Relaxed structures from a DFT study of Ru(C6H6) adsorbed on Al-terminated RuAl(100) precovered with 9.3 Al per nm²

They can include metastable forms and reference structures, such as a clean host or a free molecule. Learned potentials proposed many of the starting structures, and made any amorphous part.

A slab (Al58C6H6Ru37), relaxed in rev-vdW-DF2 with the first 48 atoms held:
107
Lattice="10.7907 0 0 -4.1503 9.9606 0 0 0 27.5" pbc="T T F"
Al 0 0 6
Al 4.15 0.83 6
Al 8.3 1.66 6
Al 1.66 2.49 6
Al 5.81 3.32 6
Al -0.83 4.15 6
Al 3.32 4.98 6
Al 7.471 5.81 6
Al 0.83 6.64 6
Al 4.98 7.471 6
Al -1.66 8.3 6
Al 2.49 9.131 6
Ru 2.075 0.415 7.496
Ru 6.225 1.245 7.496
Ru -0.415 2.075 7.496
Ru 3.735 2.905 7.496
Ru 7.886 3.735 7.496
Ru 1.245 4.565 7.496
Ru 5.395 5.395 7.496
Ru -1.245 6.225 7.496
Ru 2.905 7.056 7.496
Ru 7.055 7.886 7.496
Ru 0.415 8.716 7.496
Ru 4.565 9.546 7.496
Al 0 0 8.993
Al 4.15 0.83 8.993
Al 8.3 1.66 8.993
Al 1.66 2.49 8.993
Al 5.81 3.32 8.993
Al -0.83 4.15 8.993
Al 3.32 4.98 8.993
Al 7.471 5.81 8.993
Al 0.83 6.64 8.993
Al 4.98 7.471 8.993
Al -1.66 8.3 8.993
Al 2.49 9.131 8.993
Ru 2.075 0.415 10.489
Ru 6.225 1.245 10.489
Ru -0.415 2.075 10.489
Ru 3.735 2.905 10.489
Ru 7.886 3.735 10.489
Ru 1.245 4.565 10.489
Ru 5.395 5.395 10.489
Ru -1.245 6.225 10.489
Ru 2.905 7.056 10.489
Ru 7.055 7.886 10.489
Ru 0.415 8.716 10.489
Ru 4.565 9.546 10.489
Al 4.15 0.83 11.997
Al 8.275 1.665 11.965
Al 1.669 2.473 11.975
Al 5.799 3.314 11.986
Al -0.837 4.148 11.959
Al 3.324 4.972 11.966
Al 7.47 5.811 11.972
Al 0.826 6.649 11.966
Al 4.987 7.473 11.96
Al -1.649 8.307 11.986
Al 2.481 9.149 11.975
Al -4.125 9.956 11.965
Ru -0.433 2.064 13.456
Ru 7.891 3.716 13.526
Ru 1.24 4.548 13.489
Ru 5.391 5.431 13.511
Ru -1.24 6.19 13.511
Ru 2.909 7.074 13.489
Ru 7.05 7.906 13.526
Ru 4.583 9.557 13.456
Ru 2.067 0.415 13.578
Ru 6.233 1.246 13.578
Ru 3.702 2.891 13.56
Ru 0.447 8.731 13.561
Al 5.783 3.376 14.773
Al 3.31 5.017 14.774
Al 7.47 5.811 14.794
Al 0.839 6.605 14.775
Al -1.633 8.245 14.774
Al 10.723 0.038 14.872
Al 4.15 0.831 14.895
Al 8.367 1.622 14.872
Al 1.555 2.486 14.864
Al -0.817 4.089 14.852
Al 4.967 7.532 14.852
Al 2.595 9.136 14.864
Al 2.042 0.254 16.564
Al 6.258 1.406 16.566
Al 3.651 2.978 16.586
Al 7.759 3.735 16.631
Al 7.182 7.886 16.631
Al 0.499 8.646 16.59
Al 1.294 4.586 16.694
Al 5.364 5.439 16.657
Al -1.214 6.183 16.659
Al 2.856 7.036 16.696
Ru 4.148 0.834 17.9
H 1.756 1.621 19.637
H 6.006 2.523 19.647
H -1.869 9.118 19.65
H 6.531 0.059 19.657
C 5.493 0.397 19.676
C 2.794 1.284 19.665
C 5.196 1.792 19.671
C 3.847 2.234 19.697
H 3.621 3.302 19.705
H 0.515 8.34 19.726
C 0.289 9.408 19.709
C -1.059 9.849 19.673

A slab (Al58C6H6Ru37), relaxed in rev-vdW-DF2 with the first 48 atoms held:
107
Lattice="10.7907 0 0 -4.1503 9.9606 0 0 0 27.5" pbc="T T F"
Al 0 0 6
Al 4.15 0.83 6
Al 8.3 1.66 6
Al 1.66 2.49 6
Al 5.81 3.32 6
Al -0.83 4.15 6
Al 3.32 4.98 6
Al 7.471 5.81 6
Al 0.83 6.64 6
Al 4.98 7.471 6
Al -1.66 8.3 6
Al 2.49 9.131 6
Ru 2.075 0.415 7.496
Ru 6.225 1.245 7.496
Ru -0.415 2.075 7.496
Ru 3.735 2.905 7.496
Ru 7.886 3.735 7.496
Ru 1.245 4.565 7.496
Ru 5.395 5.395 7.496
Ru -1.245 6.225 7.496
Ru 2.905 7.056 7.496
Ru 7.055 7.886 7.496
Ru 0.415 8.716 7.496
Ru 4.565 9.546 7.496
Al 0 0 8.993
Al 4.15 0.83 8.993
Al 8.3 1.66 8.993
Al 1.66 2.49 8.993
Al 5.81 3.32 8.993
Al -0.83 4.15 8.993
Al 3.32 4.98 8.993
Al 7.471 5.81 8.993
Al 0.83 6.64 8.993
Al 4.98 7.471 8.993
Al -1.66 8.3 8.993
Al 2.49 9.131 8.993
Ru 2.075 0.415 10.489
Ru 6.225 1.245 10.489
Ru -0.415 2.075 10.489
Ru 3.735 2.905 10.489
Ru 7.886 3.735 10.489
Ru 1.245 4.565 10.489
Ru 5.395 5.395 10.489
Ru -1.245 6.225 10.489
Ru 2.905 7.056 10.489
Ru 7.055 7.886 10.489
Ru 0.415 8.716 10.489
Ru 4.565 9.546 10.489
Al 4.15 0.83 11.997
Al 8.275 1.665 11.965
Al 1.669 2.473 11.975
Al 5.799 3.314 11.986
Al -0.837 4.148 11.96
Al 3.324 4.972 11.966
Al 7.471 5.81 11.972
Al 0.826 6.649 11.966
Al 4.987 7.473 11.96
Al -1.648 8.307 11.986
Al 2.481 9.148 11.975
Al -4.125 9.956 11.965
Ru -0.433 2.064 13.457
Ru 7.891 3.715 13.526
Ru 1.241 4.547 13.489
Ru 5.391 5.431 13.512
Ru -1.24 6.19 13.512
Ru 2.91 7.074 13.489
Ru 7.05 7.905 13.526
Ru 4.583 9.556 13.457
Ru 2.068 0.415 13.577
Ru 6.233 1.245 13.577
Ru 3.703 2.89 13.56
Ru 0.448 8.73 13.56
Al 5.783 3.375 14.774
Al 3.311 5.016 14.775
Al 7.471 5.81 14.794
Al 0.839 6.605 14.775
Al -1.633 8.246 14.774
Al 10.725 0.038 14.872
Al 4.15 0.83 14.895
Al 8.367 1.622 14.872
Al 1.556 2.485 14.864
Al -0.817 4.089 14.852
Al 4.968 7.532 14.852
Al 2.595 9.136 14.864
Al 2.043 0.254 16.566
Al 6.258 1.406 16.566
Al 3.652 2.976 16.589
Al 7.759 3.735 16.631
Al 7.182 7.886 16.631
Al 0.498 8.645 16.589
Al 1.294 4.585 16.695
Al 5.364 5.438 16.658
Al -1.214 6.183 16.658
Al 2.856 7.035 16.695
Ru 4.151 0.83 17.902
H 6.542 0.059 19.647
H 6.008 2.52 19.648
C 5.504 0.392 19.671
C 2.801 1.269 19.673
H 1.762 1.602 19.65
C 5.201 1.787 19.673
C 3.85 2.222 19.704
H 3.62 3.289 19.717
H 0.534 8.332 19.718
H -1.854 9.101 19.652
C 0.304 9.399 19.704
C -1.046 9.835 19.674

A slab (Al58C6H6Ru37), relaxed in rev-vdW-DF2 with the first 48 atoms held:
107
Lattice="10.7907 0 0 -4.1503 9.9606 0 0 0 27.5" pbc="T T F"
Al 0 0 6
Al 4.15 0.83 6
Al 8.3 1.66 6
Al 1.66 2.49 6
Al 5.81 3.32 6
Al -0.83 4.15 6
Al 3.32 4.98 6
Al 7.471 5.81 6
Al 0.83 6.64 6
Al 4.98 7.471 6
Al -1.66 8.3 6
Al 2.49 9.131 6
Ru 2.075 0.415 7.496
Ru 6.225 1.245 7.496
Ru -0.415 2.075 7.496
Ru 3.735 2.905 7.496
Ru 7.886 3.735 7.496
Ru 1.245 4.565 7.496
Ru 5.395 5.395 7.496
Ru -1.245 6.225 7.496
Ru 2.905 7.056 7.496
Ru 7.055 7.886 7.496
Ru 0.415 8.716 7.496
Ru 4.565 9.546 7.496
Al 0 0 8.993
Al 4.15 0.83 8.993
Al 8.3 1.66 8.993
Al 1.66 2.49 8.993
Al 5.81 3.32 8.993
Al -0.83 4.15 8.993
Al 3.32 4.98 8.993
Al 7.471 5.81 8.993
Al 0.83 6.64 8.993
Al 4.98 7.471 8.993
Al -1.66 8.3 8.993
Al 2.49 9.131 8.993
Ru 2.075 0.415 10.489
Ru 6.225 1.245 10.489
Ru -0.415 2.075 10.489
Ru 3.735 2.905 10.489
Ru 7.886 3.735 10.489
Ru 1.245 4.565 10.489
Ru 5.395 5.395 10.489
Ru -1.245 6.225 10.489
Ru 2.905 7.056 10.489
Ru 7.055 7.886 10.489
Ru 0.415 8.716 10.489
Ru 4.565 9.546 10.489
Al 4.165 0.825 11.979
Al 8.279 1.653 11.976
Al 1.653 2.493 11.964
Al 5.807 3.301 11.977
Al -0.827 4.146 11.965
Al 3.306 4.998 11.976
Al 7.471 5.811 11.957
Al 0.846 6.645 11.982
Al 4.965 7.488 11.978
Al -1.639 8.298 11.971
Al 2.501 9.134 12.002
Al 6.63 9.952 11.963
Ru 2.045 0.412 13.497
Ru -0.426 2.065 13.475
Ru 3.704 2.897 13.507
Ru 7.882 3.728 13.503
Ru 1.242 4.556 13.532
Ru 5.386 5.423 13.483
Ru -1.248 6.193 13.501
Ru 7.067 7.896 13.504
Ru 0.46 8.725 13.538
Ru 4.572 9.56 13.519
Ru 6.244 1.23 13.612
Ru 2.914 7.087 13.605
Al 4.107 0.819 14.787
Al 5.775 3.362 14.766
Al 3.338 4.964 14.799
Al 7.466 5.799 14.775
Al 0.792 6.636 14.804
Al -1.622 8.289 14.754
Al 10.756 0.021 14.868
Al 8.36 1.671 14.877
Al 1.594 2.466 14.857
Al -0.831 4.086 14.854
Al 5.018 7.518 14.853
Al 2.599 9.159 15.088
Al 6.146 1.339 16.622
Al -1.247 6.148 16.65
Al 2.847 6.955 16.635
Al 2.091 0.322 16.655
Al 3.681 2.82 16.659
Al 7.753 3.761 16.683
Al 1.271 4.628 16.686
Al 5.407 5.448 16.673
Al 7.207 7.855 16.675
Al 0.27 8.663 16.741
Ru 2.413 9.13 17.851
H 9.147 0.659 18.672
H 5.15 8.118 18.836
C 8.301 0.078 19.044
C 4.233 8.632 19.136
C 7.089 0.728 19.419
H 7.023 1.817 19.359
C 3.121 7.874 19.616
H 3.2 6.788 19.693
C 1.818 9.937 19.868
C 1.908 8.52 19.965
H 5.04 0.486 20.127
H 1.054 7.937 20.309

A slab (Al58C6H6Ru37), relaxed in rev-vdW-DF2 with the first 48 atoms held:
107
Lattice="10.7907 0 0 -4.1503 9.9606 0 0 0 27.5" pbc="T T F"
Al 0 0 6
Al 4.15 0.83 6
Al 8.3 1.66 6
Al 1.66 2.49 6
Al 5.81 3.32 6
Al -0.83 4.15 6
Al 3.32 4.98 6
Al 7.471 5.81 6
Al 0.83 6.64 6
Al 4.98 7.471 6
Al -1.66 8.3 6
Al 2.49 9.131 6
Ru 2.075 0.415 7.496
Ru 6.225 1.245 7.496
Ru -0.415 2.075 7.496
Ru 3.735 2.905 7.496
Ru 7.886 3.735 7.496
Ru 1.245 4.565 7.496
Ru 5.395 5.395 7.496
Ru -1.245 6.225 7.496
Ru 2.905 7.056 7.496
Ru 7.055 7.886 7.496
Ru 0.415 8.716 7.496
Ru 4.565 9.546 7.496
Al 0 0 8.993
Al 4.15 0.83 8.993
Al 8.3 1.66 8.993
Al 1.66 2.49 8.993
Al 5.81 3.32 8.993
Al -0.83 4.15 8.993
Al 3.32 4.98 8.993
Al 7.471 5.81 8.993
Al 0.83 6.64 8.993
Al 4.98 7.471 8.993
Al -1.66 8.3 8.993
Al 2.49 9.131 8.993
Ru 2.075 0.415 10.489
Ru 6.225 1.245 10.489
Ru -0.415 2.075 10.489
Ru 3.735 2.905 10.489
Ru 7.886 3.735 10.489
Ru 1.245 4.565 10.489
Ru 5.395 5.395 10.489
Ru -1.245 6.225 10.489
Ru 2.905 7.056 10.489
Ru 7.055 7.886 10.489
Ru 0.415 8.716 10.489
Ru 4.565 9.546 10.489
Al 8.291 1.666 11.949
Al 4.146 0.844 11.97
Al 1.665 2.498 11.983
Al 5.784 3.338 11.983
Al -0.819 4.143 11.967
Al 3.317 4.983 12.002
Al 7.456 5.809 11.97
Al 0.854 6.624 11.974
Al 4.975 7.463 11.983
Al -1.655 8.297 11.966
Al 2.501 9.123 11.967
Al -4.135 9.951 11.957
Ru 2.07 0.402 13.518
Ru 6.242 1.255 13.502
Ru -0.434 2.055 13.461
Ru 7.883 3.716 13.502
Ru -1.23 6.189 13.49
Ru 7.065 7.895 13.518
Ru 0.454 8.716 13.49
Ru 4.577 9.571 13.461
Ru 3.694 2.9 13.579
Ru 1.241 4.55 13.585
Ru 5.384 5.435 13.579
Ru 2.918 7.065 13.585
Al 4.167 0.794 14.774
Al 5.797 3.329 14.777
Al 7.51 5.809 14.774
Al 0.791 6.667 14.784
Al -1.623 8.276 14.767
Al 10.756 0.024 14.857
Al 8.337 1.636 14.874
Al 1.549 2.426 14.879
Al -0.866 4.07 14.85
Al 3.336 4.97 14.894
Al 4.996 7.598 14.88
Al 2.55 9.194 14.851
Al 2.11 0.351 16.645
Al 3.646 2.799 16.591
Al 1.184 4.66 16.568
Al 5.459 5.519 16.592
Al 2.794 7.075 16.57
Al 7.129 7.878 16.645
Al 6.169 1.394 16.676
Al 7.727 3.731 16.676
Al -1.227 6.192 16.669
Al 0.452 8.711 16.669
Ru 3.331 4.971 17.918
H 5.506 3.608 19.538
C 4.582 4.184 19.619
H 3.291 2.421 19.665
C 3.328 3.512 19.68
H 1.164 3.749 19.747
C 2.128 4.262 19.732
C 4.634 5.607 19.684
C 2.178 5.685 19.729
H 5.598 6.12 19.669
H 1.252 6.262 19.732
C 3.434 6.356 19.742
H 3.47 7.446 19.767

A slab (Al58C6H6Ru37), relaxed in rev-vdW-DF2 with the first 48 atoms held:
107
Lattice="10.7907 0 0 -4.1503 9.9606 0 0 0 27.5" pbc="T T F"
Al 0 0 6
Al 4.15 0.83 6
Al 8.3 1.66 6
Al 1.66 2.49 6
Al 5.81 3.32 6
Al -0.83 4.15 6
Al 3.32 4.98 6
Al 7.471 5.81 6
Al 0.83 6.64 6
Al 4.98 7.471 6
Al -1.66 8.3 6
Al 2.49 9.131 6
Ru 2.075 0.415 7.496
Ru 6.225 1.245 7.496
Ru -0.415 2.075 7.496
Ru 3.735 2.905 7.496
Ru 7.886 3.735 7.496
Ru 1.245 4.565 7.496
Ru 5.395 5.395 7.496
Ru -1.245 6.225 7.496
Ru 2.905 7.056 7.496
Ru 7.055 7.886 7.496
Ru 0.415 8.716 7.496
Ru 4.565 9.546 7.496
Al 0 0 8.993
Al 4.15 0.83 8.993
Al 8.3 1.66 8.993
Al 1.66 2.49 8.993
Al 5.81 3.32 8.993
Al -0.83 4.15 8.993
Al 3.32 4.98 8.993
Al 7.471 5.81 8.993
Al 0.83 6.64 8.993
Al 4.98 7.471 8.993
Al -1.66 8.3 8.993
Al 2.49 9.131 8.993
Ru 2.075 0.415 10.489
Ru 6.225 1.245 10.489
Ru -0.415 2.075 10.489
Ru 3.735 2.905 10.489
Ru 7.886 3.735 10.489
Ru 1.245 4.565 10.489
Ru 5.395 5.395 10.489
Ru -1.245 6.225 10.489
Ru 2.905 7.056 10.489
Ru 7.055 7.886 10.489
Ru 0.415 8.716 10.489
Ru 4.565 9.546 10.489
Al -0.835 4.168 11.944
Al 6.631 9.939 11.948
Al 4.174 0.833 12.01
Al 8.253 1.659 11.975
Al 1.688 2.484 11.953
Al 5.793 3.304 12.019
Al 3.358 4.966 11.97
Al 7.459 5.828 11.986
Al 0.825 6.657 11.961
Al 4.989 7.46 11.977
Al -1.652 8.289 11.977
Al 2.47 9.148 11.987
Ru -0.431 2.068 13.393
Ru 1.272 4.558 13.425
Ru 2.024 0.405 13.475
Ru 7.891 3.739 13.481
Ru -1.242 6.221 13.532
Ru 2.911 7.033 13.499
Ru 7.047 7.918 13.548
Ru 4.55 9.553 13.452
Ru 3.735 2.879 13.602
Ru 5.398 5.415 13.585
Ru 0.437 8.715 13.551
Ru 6.249 1.25 13.736
Al -0.755 4.109 14.745
Al 1.557 2.477 14.795
Al 3.286 4.956 14.834
Al 7.49 5.817 14.827
Al 0.85 6.582 14.796
Al -1.654 8.336 14.819
Al 10.679 0.075 14.876
Al 4.011 0.775 14.862
Al 8.432 1.66 14.9
Al 5.866 3.396 14.923
Al 4.961 7.558 14.857
Al 2.567 9.06 14.874
Ru -0.445 2.199 16.503
Al 6.035 1.21 16.567
Al -1.196 6.342 16.644
Al 1.773 0.544 16.722
Al 3.766 2.875 16.696
Al 8.251 3.919 16.704
Al 1.172 4.393 16.706
Al 5.396 5.537 16.691
Al 7.143 7.888 16.679
Al 0.498 8.669 16.663
Al 2.82 6.889 16.761
H 4.74 9.713 17.398
C 8.874 0.807 17.701
C 7.503 1.323 18.077
C 10.021 1.285 18.418
H 6.982 0.59 18.729
C 7.516 2.647 18.704
C -0.783 2.679 18.729
H 0.007 0.61 18.787
C 8.707 3.324 18.922
H 6.574 3.098 19.025
H 0.062 3.117 19.266
H 8.681 4.311 19.393
